Simulation summary

Within GGA-PBE, the (001) facet of sanmartinite (zinc tungstate) (10.0 Å film) is found to have a valence band maximum below the vacuum level of 7.74 eV.
Within optB88-vdW, a neutral Sb vacancy (next to 1 Al and 3 Ga) in Ga4AlAs2Sb3 in R3m (30-atom cell, from the pure elements) (remark: doubtful: it includes the strain energy of another functional's geometry) is found to have a ΔEf of 2.03 eV.
Within r²SCAN, SiGe in P-6m2, #187 is found to have a theoretical minimum direct energy gap of 0.814 eV.
Within AM05, a neutral Al vacancy (next to 2 Cu and 5 Pt) in Pt3CuAl4 in R3, #146 (32-atom cell, from the pure elements) (remark: doubtful: it includes the strain energy of another functional's geometry) is found to have a ΔEf of 2.05 eV.
Within MACE-MPA-0 (machine-learned potential), the (001) zirconium titanate surface in P2/c, #13 (10.2 Å film) is found to have a surface energy of 0.94 J m-2.
Within r²SCAN, In8N7As in Cm is found to have an electronic DOS in a window of about ±0.4 eV centered on the Fermi energy of 0.052 states/eV per atom.
A sheet of TaNbWS6 in Cm (1 layer) was studied in PBE+D3(BJ), where its EA equals 5.68 eV.
Within r²SCAN, a neutral Cd vacancy in CdZn5 in P-6m2, #187 (24-atom cell) is found to have an average outward breathing displacement of the defect's nearest neighbours of -0.069 angstrom and a max. displacement of host atoms of 0.138 angstrom.